DFT results

- periclase (MgO), Pd at the Mg position (PdMg), charge 0, spin 1, about Oh symmetry, nucleus: Mg with 6 O at 2.10 to 2.11 Å, 2.98 Å from the atom with the most spin, mean of 12 alike: HSE06 hybrid DFT (remark: the isotropic part lacks core polarization) magnesium-25 hyperfine interaction along the principal axis of weakest coupling 0.11 MHz, intermediate-magnitude principal value of the ²⁵Mg hyperfine tensor 0.47 MHz, principal value of A(²⁵Mg) with the greatest magnitude 0.51 MHz
- bilayer of GaSe-type GaInS2 (S-In-Ga-S from the bottom) on PtSe2 in AbC BccB stacking, stacking written from the bottom layer up, anion sites capitalized, lattice mismatch fully accommodated by strain: optB86b-vdW (remark: not checked against measurements) calculated energy band gap 1.14 eV
- H3O⁺-assisted cleavage of the Si–N bond by H3PO4 in water for the Si(CH3)3-NHSiH3 cluster model of SiCN, direct mechanism with no adduct intermediate, 3 additional explicit waters, preformed etchant complex at 1 mol/L: r²SCAN-D4/SMD//B3LYP-D4 (remark: this method missed its lab check; the change with temperature is unreliable; ωB97M-V's Si-N barriers are far below those from measured etch rates) log10 of the reaction rate per bond in 1/s from the Eyring equation at 80 °C with the preassociated etchant complex at 1 M 7.6, log10 of the reaction rate per bond in 1/s from the Eyring equation at 160 °C with the preassociated etchant complex at 1 M 6.8
- α-WB: r2SCAN meta-GGA (remark: not checked against measurements) specific Sharvin conductance, (001) plane 0.567 ×10¹⁵ S/m², specific Sharvin conductance, (100) plane 0.781 ×10¹⁵ S/m², specific Sharvin conductance, (110) plane 0.753 ×10¹⁵ S/m², specific Sharvin conductance, (101) plane 0.777 ×10¹⁵ S/m², specific Sharvin conductance, (111) plane 0.752 ×10¹⁵ S/m², ballistic conductance per area, mean over all planes 0.715 ×10¹⁵ S/m²
- monoclinic HfO2(-111):S (0.8 S per nm² in place of O, initially bare), recoil ejection of Hf from the surface, kick along the outward normal to the Hf atom, which has 5 Hf-O and 1 Hf-S bonds to the surface and lies 1.13 Å below the highest atom, 1.31 nm² cell at 0 K, one trajectory after a recoil of 17.93 eV, the departing fragment being the kicked atoms with any ligands that hung on them, less any that have broken away: r²SCAN molecular dynamics restoring force on the departing fragment at 13.46 fs 5.42 eV/Å, restoring force on the departing fragment at 24.7 fs 5.07 eV/Å, restoring force on the departing fragment at 39.48 fs 4.76 eV/Å, restoring force on the departing fragment at 53.08 fs 4.27 eV/Å, restoring force on the departing fragment at 70.91 fs 7.35 eV/Å, restoring force on the departing fragment at 94.83 fs 3.71 eV/Å
- anatase (TiO2), vanadium at the Ti position, charge 0, spin 1/2, about Cs symmetry, nucleus: O with 2 Ti at 1.91 to 1.96 Å and 1 V at 2.00 Å, 2.0 Å from the atom with the most spin: r²SCAN on HSE06 geometries ¹⁷O nuclear quadrupole coupling e²Qq/h -1.71 MHz, local spin population from Voronoi analysis -0.003 electrons
- alpha-GaN, As at the N position next to B at the Ga position (AsN–BGa), charge +1, spin 1/2, about Cs symmetry, nucleus: Ga with 3 N at 1.92 to 1.93 Å and 1 As at 2.31 Å, 2.31 Å from the atom with the most spin: PBEsol on HSE06 geometries nuclear quadrupole coupling constant (NQCC) of gallium-69 15.3 MHz, local spin population from Voronoi analysis 0.013 electrons
- α-cristobalite SiO2(101) with 2.4 OSiMe3 and 2.4 OH per nm², band of the antisymmetric C-H stretch of CH3 bonded to Si (6 modes per cell) at the reacting site before the step O-H* + HfCl4 → O-HfCl3* + HCl, 1.6 nm² cell: r²SCAN+rVV10 (remark: such values missed their lab check in r2SCAN+rVV10; one of several forms of this termination) mean harmonic wavenumber weighted by IR intensity 3107 cm^-1, anharmonic vibrational frequency in the Morse approximation 2980 cm^-1, harmonic wavenumber after deuteration (H → D) 2297 cm^-1
- ordered ZnSe0.25S0.75 [P-43m], Ir at the Zn position (IrZn), ordered phase of the alloy: r²SCAN with HSE06 band edges (remark: spin-orbit coupling matters here, and is left out; less sure for a partly filled d or f shell; the host's gap may be too narrow) (2+/+) thermodynamic transition level above the valence band edge 0.45 eV, (2+/+) thermodynamic transition level below the conduction band edge 2.58 eV, (+/0) thermodynamic transition level above the valence band edge 1.00 eV, donor ionization energy (+/0) 2.03 eV, acceptor ionization energy (0/-) 2.34 eV, (0/-) thermodynamic transition level below the conduction band edge 0.70 eV
- NbP [I41md], freestanding 0.66-nm-thick (112)-oriented thin film, thickness: 6 atomic layers, non-equivalent faces, top termination: Nb, top-side adsorbate: F (ordered, 3.4 atoms/nm²), T = 300 K, J ∥ [11-1]: r2SCAN meta-GGA (remark: not checked against measurements; magnetic here, unlike the bulk, perhaps spuriously; functionals differ widely on its moments; another spin state competes) width-normalized ballistic conductance at ΔE_F = -0.2 eV 1.96 G₀/nm, width-normalized ballistic conductance at ΔE_F = -0.1 eV 1.57 G₀/nm, width-normalized ballistic conductance at ΔE_F = +0.1 eV 1.20 G₀/nm, width-normalized ballistic conductance at ΔE_F = +0.2 eV 1.42 G₀/nm
- oxygen vacancy (V_O) in amorphous indium gallium oxide with In:Ga = 3:1, mean of the values at the individual sites: HISS (remark: a learned potential made the glass; not checked against measurements; leaves out sites that trap nothing, so probably too deep for the whole film; some of its traps are shallow in r2SCAN, and may ionise in a larger cell) (2+/0) thermodynamic transition level below the conduction band edge -0.16 eV
- gas-phase formation of GaH(C2H5)2 and GeH3CH2CH3 from Ga(C2H5)3 and GeH4 via ligand exchange: ωB97M-V//ωB97X-D3(BJ) (remark: not checked against measurements) molar reaction enthalpy Δ_rH at T = 298 K -0.5 kJ mol⁻¹, free enthalpy of reaction Δ_rG at 100 °C and 1 bar -13.0 kJ mol⁻¹, free enthalpy of reaction Δ_rG at 200 °C and 1 bar -17.1 kJ mol⁻¹, free enthalpy of reaction Δ_rG at 300 °C and 1 bar -21.3 kJ mol⁻¹, free enthalpy of reaction Δ_rG at 400 °C and 1 bar -25.7 kJ mol⁻¹
- monoclinic-phase ZrO2 (P21/c) with 1.56% of anion sites occupied by S, σ = 0, Zr32O63S supercell: r2SCAN meta-GGA (remark: not checked against measurements) tr(ε_∞)/3 4.99
- amorphous multicomponent oxide with In, Ga and Zn cations in a mole ratio of 2:3:1, Ga atom (neighbours O at 1.81, 1.84, 1.87 and 1.89 Å; nearest metal Ga at 2.92 Å; 2.33 Å from the defect) at an O vacancy (charge +2; the missing O was bonded to 1 In, 2 Ga and 1 Zn; nearest metals Zn at 2.2 Å, Ga at 2.3 Å, Ga at 2.3 Å, In at 2.5 Å and Ga at 3.3 Å): LAK on r²SCAN geometries (remark: such values missed their lab check; a learned potential made the glass; includes a lasting rearrangement of the glass) C_Q(⁷¹Ga) -15.7 MHz, asymmetry parameter η of the electric field gradient tensor 0.62
- Si–F bond scission via acid hydrolysis with H3O⁺(aq) in the post-halogen-etch silicon model cluster Si(SiH3)3–F, adduct-free direct pathway, 1 M etchant, 2 added explicit waters: LC-ωPBE-D3(BJ)/SMD//B3LYP-D4 (remark: this method missed its lab check; the change with temperature is unreliable; probably too high, as the hydronium must stay beside the bond) log10 of the Eyring rate constant per bond (s⁻¹) at 80 °C and 1 M etchant 0.3, log10 of the Eyring rate constant per bond (s⁻¹) at 160 °C and 1 M etchant 1.1
- zinc-blende GaAs [F-43m], Si on As's site next to a vacancy of As, charge -1, spin 1/2, about C1 symmetry, nucleus: As with 4 Ga at 2.45 to 2.49 Å, 2.49 Å from the atom with the most spin: PBEsol on HSE06 geometries (remark: this charge is never the stable one; the isotropic part lacks core polarization; in a test radical the isotropic part was over 25% off the all-electron value) A_iso(⁷⁵As) 114 MHz, axial hyperfine interaction parameter b for ⁷⁵As (where A∥ = a + 2b) 15.0 MHz
- Ti2AlC [P63/mmc], Cd on Al's site: r2SCAN meta-GGA Bader charge on Cd -1.07 e, local magnetic moment on Cd 0 Bohr magnetons, relaxation volume 4.5 Å3, d_min(Cd-Ti) 2.91 Å, d_min(Cd-Al) 3.07 Å
- Co substituting for Si at the coincidence interface of C54 TiSi2(001) with Si-terminated 3C-SiC(111), one solute atom per 0.59 nm², matched at 3:7 surface cells, rotated by 10.7°, SiC strained by 1.6% and 1%, with a the shortest axis and c the longest: r2SCAN meta-GGA (remark: this method missed its lab check; an idealized interface, with no sites tried inside the SiC) Rice-Wang strengthening energy per solute atom (positive = strengthening, negative = embrittling), solute remaining on the TiSi2 surface 0.09 eV, ΔW_sep (solute on the TiSi2 fracture surface) 0.02 J/m2
- (21-30) 180° domain wall in wurtzite AgI, IDB* wall with one kink per 2.5 unit cells, moving by kink propagation: r2SCAN meta-GGA (remark: not checked against measurements; the functionals may have ended in unlike forms of the wall) σ_DW 22.5 mJ/m²
- bare (111) facet of bixbyite-structured In2O3, ligand transfer O* + PCl3 → O-PCl2* + Cl*, which hands Cl to a top In atom (originally bonded to 5 O), periodic surface cell, 1.78 nm² in area: transition-state theory on r²SCAN+rVV10 (remark: not checked against measurements; a barrierless path may exist; the barrier may be largely the molecule's release from another site; the ligand ends on another atom) log10 of the gas-surface reaction rate per open site in s⁻¹ at 1 Torr and 150 °C, gas phase as the initial state 1.7, log10 of the gas-surface reaction rate per open site in s⁻¹ at 1 Torr and 250 °C, gas phase as the initial state 1.7, log10 of the gas-surface reaction rate per open site in s⁻¹ at 1 Torr and 350 °C, gas phase as the initial state 1.7, base-10 logarithm of the forward rate constant in s⁻¹ at 150 °C, with the adsorbed state as the initial state 3.7, base-10 logarithm of the forward rate constant in s⁻¹ at 250 °C, with the adsorbed state as the initial state 5.5, base-10 logarithm of the forward rate constant in s⁻¹ at 350 °C, with the adsorbed state as the initial state 6.7
- ordered Hf0.5Zr0.5O2 [Pc], Au at the Hf position (AuHf), total spin moment of 0 μB in the -1 charge state and 1 μB in the -2 charge state: HISS (remark: the host also self-traps holes; such barriers missed their lab check, and real ones can be far lower) hole capture barrier E_b (classical, CCD, initial charge state q = -2) 0.96 eV, activation barrier for capture of a hole at charge -2, Marcus model 0.70 eV
- Al3Zr [I4/mmm], freestanding 2-nm-thick (101)-oriented thin film, D0_23, 41 layers, both faces aluminum-terminated, cutting plane 0.49 Å above the next aluminum layer, 300 K, conduction along [010]: PBEsol + non-self-consistent spin-orbit coupling on rescaled r²SCAN geometries (remark: not checked against measurements) ballistic conductance per unit width G/W 9.29 G₀/nm, ballistic conductance normalised to cross-sectional area 0.361 ×10¹⁵ S/m², area-normalized ballistic conductance relative to bulk 0.819, electrical conductivity normalized to the bulk value for the same constant relaxation time 0.445
- monoclinic P21/c Hf0.5Zr0.5O2 co-doped with Ge (6.25%) and Ce (6.25%) on the cation sublattice, 0 GPa, Hf14Zr14Ge2Ce2O64 quasirandom supercell, single configuration: DFT (PBEsol) tr(ε^S)/3 (static, relative) 20.7, lowest principal static κ at fixed strain 17.8, intermediate principal static dielectric constant at constant strain 20.7, largest principal static ε_r at constant strain 23.5
- amorphous multicomponent oxide with In, Ga and Zn cations in a mole ratio of 1:3:6, Zn atom (bonded to 4 O; 3.30 Å from the defect) at interstitial H (charge +1; as a hydroxyl; nearest metals Zn at 2.2 Å, Zn at 2.4 Å, Ga at 2.4 Å, In at 2.7 Å and Zn at 2.8 Å): HSE06 on r²SCAN geometries (remark: such values missed their lab check; a learned potential made the glass) C_Q(⁶⁷Zn) -19.9 MHz
- the reaction CH3OH* → CH3O* + H* on Rh(111) precovered with 1.9 (MeCp) per nm², 1.57 nm² cell: r²SCAN+rVV10//rev-vdW-DF2 (remark: not checked against measurements; the slab's lower magnetic state isn't used) reaction energy for separately adsorbed reactants and products -0.31 eV
- amorphous multicomponent oxide with In, Ga and Zn cations in a mole ratio of 1:3:2, O atom (bonded to 1 In and 2 Ga; 2.91 Å from the defect) at an O vacancy holding one H (charge +1; as H on metal; the missing O was bonded to 2 Ga and 1 Zn; nearest metals Ga at 1.8 Å, Ga at 1.9 Å, Zn at 2.2 Å, Ga at 2.9 Å and Zn at 3.4 Å): r2SCAN meta-GGA (remark: not checked against measurements; a learned potential made the glass; without the cell's charged background, about 0.2 eV higher per unit of positive charge; with the core hole its sign may differ) O 1s binding energy shift without final-state effects, relative to the O average in the defect-free film -0.16 eV, initial-state O 1s core-level binding energy shift relative to the same atom in the defect-free structure 0.12 eV
- Si(110) with a monolayer of hydrogen (one H bound to each top Si), reaction Si-H* + InMe3 → Si-InMe2* + CH4 (ligand exchange on a hydrogen-ended surface), simulation box cross-sectional area: 1.25 nm2: r²SCAN+rVV10 ZPE correction to the activation energy relative to the adsorbed state -0.03 eV, zero-point energy correction to the transition-state energy relative to the separated reactants 0.01 eV, zero-point vibrational energy (ZPVE) correction to the adsorption energy prior to reaction 0.04 eV, ZPE contribution to ΔE_rxn (separated products relative to separated reactants) 0.09 eV
- amorphous multicomponent oxide with In, Ga and Zn cations in a mole ratio of 2:1:3, Zn atom (with a share of the trapped electrons; neighbours O at 1.95, 2.02 and 2.03 Å; nearest metal Ga at 2.53 Å; 1.72 Å from the defect) at an O vacancy (charge 0; the missing O was bonded to 1 Ga and 3 Zn; nearest metals Ga at 1.6 Å, Zn at 1.7 Å, Zn at 1.9 Å, Zn at 2.4 Å and Zn at 3.4 Å): HSE06 on r²SCAN geometries (remark: such values missed their lab check; a learned potential made the glass; the sign means little, as η is near 1) C_Q(⁶⁷Zn) -9.5 MHz, asymmetry parameter η of the electric field gradient tensor 1
- product complex for the gas-phase ligand-exchange reaction Ti(CH3)F3 + Al(CH3)3 → Ti(CH3)2F2 + Al(CH3)2F, spin singlet: ωB97X-D3(BJ) titanium–fluorine distance for the bond that the reaction cleaves 2.04 Å, Mayer bond order of the Ti–F bond broken in the reaction 0.38, aluminum–carbon distance for the bond that the reaction cleaves 4.13 Å, Mayer bond order of the Al–C bond broken in the reaction 0.00, titanium–carbon distance for the bond that the reaction forms 2.04 Å, Mayer bond order (MBO) of the Ti–C bond created during the reaction 1.19
- GaP (F-43m) with a substitutional oxygen concentration of 1.5×10²¹ cm⁻³ (6.25% of the phosphorus sublattice), non-SOC calculation, ordered array of neutral impurities, host at its undoped r2SCAN lattice constants: r2SCAN meta-GGA (remark: not checked against measurements) cell volume times rms matrix element of the dopant potential between conduction states separated by 1.15 Å⁻¹ and lying 0.03 eV from the band edge 59 eV Å³
- amorphous In-Zn oxide (In:Zn = 1:3), H on metal at an O vacancy holding two H (charge +2): r2SCAN meta-GGA (remark: such values missed their lab check, which had only other elements; a learned potential made the glass) arithmetic mean of the ²H C_Q magnitudes at 7 sites 0.047 MHz, smallest ²H NMR quadrupolar coupling magnitude C_Q in a set of 7 sites 0.037 MHz, highest absolute value of C_Q(²H) across 7 sites 0.068 MHz, 1σ dispersion in the magnitude of C_Q (e²qQ/h) for ²H over 7 sites 0.010 MHz
- Si–C bond cleavage in the low-k organosilicate cluster model Si(OSiH3)(OH)2–CH3 by F⁻ with NH4⁺ in aqueous solution, reactants plus 3 explicit H2O, preformed etchant complex conc. 1 M, associative mechanism: ωB97M-V/C-PCM//B3LYP-D4 (remark: this method missed its lab check) free energy of activation ΔG_act (25 °C, max. rise from reactants or any prior minimum) 163.5 kJ mol⁻¹, log10 of the reaction rate per bond in 1/s from the Eyring equation at 25 °C with the preassociated etchant complex at 1 M -15.8